With r²SCAN, we obtain for hexagonal CuPbAs (P-6m2, #187) an incompressibility of 72 GPa.

With r²SCAN, we obtain for orthorhombic Sc4TeSe3 (Pmmm, #47) an incompressibility of 81 GPa.